Calculated properties

fluorinated (1̄11)-oriented slab of monoclinic ZrO₂ with 18.0 × 10¹⁴ fluorine atoms per cm², reaction Zr* + 4 F* + 3 C2H6(g) → Zr vacancy + ZrF(C2H5)3(g) + 3 HF(g) at a top Zr atom (originally bonded to 6 F; already out on the surface, 6.4 Å from its lattice site), with surface reconstruction, 1.33 nm² surface cell by RPBE//r²SCAN+rVV10 (remark: r2SCAN+rVV10 missed its lab check on which materials etch; the last uptake includes an O atom's return to its site; the surface has many rebuilt forms, and lower ones may exist; the surface is metastable, as it has a lower form) → energy of the overall reaction per atom removed 8.58 eV
amorphous ternary oxide containing gallium and zinc in a mole ratio of 5 to 1, Zn atom (bonded to 4 O; 2.78 Å from the defect) at interstitial H (charge -1; as a hydroxyl; nearest metals Ga at 2.5 Å, Zn at 2.6 Å, Ga at 2.7 Å, Zn at 2.8 Å and Ga at 3.0 Å) by r²SCAN (remark: not checked against measurements; a learned potential made the glass; metals trap two of the electrons; without the cell's charged background, about 0.2 eV higher per unit of positive charge; with the core hole its sign may differ) → Zn 1s binding energy shift without final-state effects, relative to the Zn average in the defect-free film 0.41 eV, initial-state Zn 1s core-level binding energy shift relative to the same atom in the defect-free structure 0.03 eV
(111)-oriented polar orthorhombic Hf₀.₅Zr₀.₅O₂ (space group Pca2_1) between short-circuited (0001)-oriented ruthenium electrodes, 6 cation planes thick, ordered alloy, hcp Ru strained to fit the film, single domain, polarization counted from cubic fluorite, with Ga in place of all the outermost cations and 1/2 O removed for each outermost cation at its top interface, polarized toward the top interface by PBEsol with a finer k-mesh on r²SCAN+rVV10 geometries (remark: the same calculation in HSE06 missed its lab check; an interface reacted) → electron Schottky barrier height with polarization pointing away from the interface 1.60 eV, φBn at the interface where P points from the film into the electrode 2.38 eV, hole injection barrier at the electrode from which the polarization points away 2.41 eV, Schottky barrier for holes ΦBp (P toward the contact) 1.63 eV
a free-standing (011) film of 8 cation layers cut from monoclinic (P21/c) HfO2, with 3 × (O added as a peroxide) on each face per 37 Å² cell by r²SCAN+rVV10 (remark: not checked against measurements) → bond length averaged over cation layer 1 as counted from each of the two surfaces 2.124 Å, bond length averaged over cation layer 2 as counted from each of the two surfaces 2.132 Å, bond length averaged over cation layer 3 as counted from each of the two surfaces 2.130 Å, bond length averaged over cation layer 4 as counted from each of the two surfaces 2.127 Å
MoSi2 in I4/mmm, Cr migration by the interstitial mechanism by PBEsol on r²SCAN geometries (remark: not checked against measurements) → Em in the (001) plane 1.11 eV, barrier to long-range 3D migration 1.46 eV
Ta₂N in P3̄1m, tungsten diffusing interstitially by HSE06 on r²SCAN geometries (remark: not checked against measurements; a hybrid on so coarse a k-mesh is unreliable in a metal) → Em in the (001) plane 2.20 eV
ferroelectric Pca2_1 Hf₀.₅Zr₀.₅O₂(001) film sandwiched between N-terminated TiN(111) electrodes under short-circuit conditions, 8 cation planes thick, ordered alloy, rock-salt TiN strained to fit the film, abrupt single-domain model, polarization counted from cubic fluorite, with 1/2 O added and 1/2 H added for each outermost cation at its top interface, polarized toward the top interface, at the interface that the polarization points toward by r²SCAN+rVV10 (remark: not checked against measurements; an electrode reconstructed) → z(outermost O) − z(outermost cations) in the film (z pointing outward) 1.28 Å
Ge_W substitutional defect in amorphous W₃₆Si₁₄N₅₀, averaged over sites by RPBE on r²SCAN geometries (remark: not checked against measurements; a learned potential made the glass; only 1 site gave a value; sites were chosen for an easy hop of the host's atom) → binding energy of the solute–V_W pair at neighbouring sites (positive = bound) 0.42 eV
bixbyite In₂O₃ in Ia3̄, V_O-V_In complex, at the In site with 6 O neighbors (average distance 2.19 Å), spin moment 2 μB in the +3 charge state and 1 μB in the +2 charge state by r²SCAN (remark: the same atoms are lower as another defect; one charge would lose its carrier to a band; such values missed their lab check) → effective phonon energy ħΩ in charge state +3, along the +3/+2 configuration coordinate 23 meV, lattice relaxation energy in charge state +2, starting from the relaxed structure of charge state +3 0.73 eV, Huang–Rhys factor in charge state +2, starting from the geometry of charge state +3 19, effective phonon energy ħΩ in charge state +2, along the +3/+2 configuration coordinate 31 meV, emission linewidth at 0 K for electron capture by the +3 charge state 0.43 eV
amorphous ternary oxide containing indium and gallium in a mole ratio of 2 to 1, O atom (bonded to 3 In and 1 Ga; 2.91 Å from the defect) at an O vacancy holding one H (charge -1; as H on metal; the missing O was bonded to 2 In and 1 Ga; nearest metals Ga at 1.5 Å, In at 2.0 Å, In at 2.6 Å, In at 3.2 Å and Ga at 3.2 Å) by LAK on r²SCAN geometries (remark: such values missed their lab check; a learned potential made the glass; it may ionize in a larger cell; metals trap two of the electrons, and in HSE06 such forms are almost never as stable as charge +1) → C_Q(¹⁷O) 2.22 MHz
first intermediate in the aqueous cleavage of the Si-Si bond of SiH(OH)-SiH2 in the ring SiH(OH)(SiH2)5 (a cluster model of amorphous silicon) by F⁻, 3 further explicit waters, etchant at 1 mol/L, associative path; at this point: adduct by ωB97M-V/SMD//B3LYP-D4 → Si–Si(leaving group) Wiberg bond index 0.94, IAO net charge q(Si) of the central atom 0.77 e, charge of the departing Si atom in the intrinsic atomic orbital basis 0.14 e, Si-F WBO (newly formed bond) 0.32
gas-phase dissociation Fe(dmbd)(CO)3⁺ → Fe(CO)3 + dmbd⁺, dmbd: 2,3-dimethylbutadiene by ωB97M-V//ωB97X-D3(BJ) (remark: not checked against measurements; the double hybrid and the other functionals disagree) → energy of dissociation at 0 K 3.75 eV
p(2×2)-reconstructed clean Ge(100) with buckled dimers, one impact of a neutral 15 eV Ar atom, impinging along the normal 0.1 Å from the centre of the widest gap in the top atoms, path 1.88 Å from Ge at depth 1.6 Å and 0.26 Å from Ge at depth 3.0 Å below the top, 0 K substrate by r²SCAN molecular dynamics (remark: one trajectory, not a mean) → maximum depth d_max of Ar below the topmost host atom (negative above it) 1.37 Å, minimum projectile–Ge distance along the trajectory 1.81 Å, maximum E_recoil over all Ge atoms of the slab 4.37 eV
β-Si3N4 in P63/m, C on Si's site next to Ge on Si's site, charge -1, spin 1/2, about C1 symmetry, nucleus: Si with 4 N at 1.73 to 1.77 Å, 2.99 Å from the atom with the most spin by HSE → atomic spin population (Voronoi partitioning) 0.022 electrons, Ns↑ − Ns↓ in the atom's PAW sphere 0.008 electrons, p contribution to the site's PAW-sphere spin magnetisation 0.011 electrons, Nd↑ − Nd↓ in the atom's PAW sphere 0.002 electrons
wurtzite ZnO(101̄0) hydroxylated to 3.0 terminal and 3.0 bridging OH plus 3.0 adsorbed H₂O per nm², O atom (in C2H3O2; bonded to C; accepting 2 H bonds from O) of reacted acetic acid (split into C2H3O2 (on Zn) and H (on O)), θ = 0.75 nm⁻² by r²SCAN ΔSCF on r²SCAN+rVV10 geometries (remark: other products may be lower) → O 1s BE (vs. E_vac of the adsorbate-free surface, one-point calibration to experiment) 536.44 eV, EB(O 1s) − EB(substrate O 1s) 1.49 eV, O 1s BE shift from the substrate line (initial-state part only) 0.16 eV, relaxation contribution to the O 1s chemical shift with respect to the substrate peak 1.33 eV
Pd₂Si in P6̄2m, B at a vacancy trap on the Si sublattice, lowest-energy Si site by PBEsol on rescaled r²SCAN geometries (remark: not checked against measurements; includes the vacancy's move to another kind of site) → log₁₀ cv for 50% B trapping at 100 °C (cv in vacancies per host atom) -30.0, log₁₀ cv for 50% B trapping at 400 °C (cv in vacancies per host atom) -16.7, log₁₀ cv for 50% B trapping at 800 °C (cv in vacancies per host atom) -10.6
wz-AlN alloyed with As at an anion fraction of 4.17%, no applied stress, Al₄₈N₄₆As₂ supercell, polarization reversed uniformly by way of the layered hexagonal phase by LDA (remark: not checked against measurements) → transition-state energy for polarization switching, relative to the initial polar state 263.8 meV per formula unit, energy offset of the reversed-polarization state from the starting state, without dopant migration 0.0 meV per formula unit, switched charge density along c divided by two (Ps) 130.9 μC cm⁻²
the aqueous equilibrium [Sr(C6H5O2)(H2O)7]⁺ ⇌ [Sr(C6H4O2)(H2O)6] + H2O + H⁺, ligand, in any protonation state: catecholate by r²SCAN-D4/SMD//B3LYP-D4 with no outer waters and a literature proton hydration energy (remark: the same calculation in ωB97M-V/SMD missed its lab check; the method's mean absolute error on like measurements is 4.0 log units) → acid dissociation constant (pKa) at 25 °C 10.7
substitutional Ca on the W site in freestanding 2H-WS₂ monolayer by HSE (remark: the spin is unsure; such sites, shapes and spins missed their lab check) → total spin magnetization for charge state 0 2 μ_B
Hf₀.₅Zr₀.₅O₂:Tm (Pca2₁, 6.25% cation-site substitution, 1.56% of O sites vacant for charge balance), σ = 0, single SQS configuration, Hf₁₅Zr₁₅Tm₂O₆₃ by HSE (remark: not checked against measurements; 4f levels left out) → computed band gap (counting any defect levels) 4.98 eV
cleavage of the In–O bond by aqueous F⁻ in the InF₂(H₂O)-OIn(OH)₂(H₂O) cluster model of In₂O₃, +3 explicit H₂O, c(etchant) = 1 mol/L, metal first coordinates the entering group, alternative to the most favorable path found by ωB97M-V/SMD//B3LYP-D4 (remark: this method missed its lab check; the metal has fewer neighbors than in many solids, so may react far more easily than its film; the metal may hold too few waters; ωB97M-V's barriers on metals are below measured ones; forms with a further bridge, which can be much lower, were left out) → overall free-energy barrier ΔG‡ (25 °C, largest climb from the reactants or any earlier minimum) 58.9 kJ/mol
AlN, Zn_Al-Ca_Al complex, charge +1, spin 3/2, about Cs symmetry, nucleus: Al with 4 N at 1.86 to 1.90 Å, 1.9 Å from the atom with the most spin, mean of 2 alike, the higher in isotropic coupling's size of 2 such by DD-PBE0 on HSE06 geometries (remark: a state with opposed spins is lower; the ground state is unsure; the isotropic part lacks core polarization) → ²⁷Al isotropic hyperfine coupling constant -9.30 MHz, ²⁷Al anisotropic hyperfine constant b (A∥ = a + 2b) 0.30 MHz
GaP, Gaᵢ, total magnetization (μB): 0 for q = +1, 1 for q = 0 by DD-r²SCAN (remark: one charge is never the lowest (negative U); such values missed their lab check) → vertical absorption energy for exciting an electron from the defect at charge 0 to the conduction band 1.32 eV, Eem^vert (h⁺ capture, initial q = 0) 1.04 eV
amorphous InGaZnO_x (In/Ga/Zn molar ratio 2/1/1), random O atom, pristine structure by r²SCAN with a full core hole (remark: such values missed their lab check; a learned potential made the glass) → O K-edge onset (σ = 0.25 Mb, 1 eV broadening, calibrated to expt. ZnO peak, avg. of 64 sites) 531.87 eV, min E_onset of the O K edge (64 sites, σ_abs = 0.25 Mb, broadening 1 eV, aligned to exp. ZnO peak) 530.88 eV, onset energy E_onset of the O K absorption edge at 0.25 Mb (largest of 64 site values, 1 eV broadening, calibrated against the measured ZnO peak) 533.05 eV, 1σ width of the distribution of O K-edge absorption onset energies over 64 sites 0.44 eV, average O K-edge NEXAFS onset energy (7 sites each bonded to 2 In and 1 Ga, 0.25 Mb cross-section criterion, 1 eV broadening, aligned using the experimental ZnO peak) 531.85 eV, mean O K-edge NEXAFS onset of the 8 sites having 2 In, 1 Ga and 1 Zn as bonded neighbours (threshold of 0.25 Mb, spectra broadened by 1 eV and calibrated to the experimental peak of ZnO) 532.01 eV